{"compound": "rhombohedral ScZn2SbO6", "space_group": "R3, #146", "system": "+3.6% [0001] uniaxial strain", "method": "DD-RSH-CAM", "computed Eg (direct) [eV]": 5.763}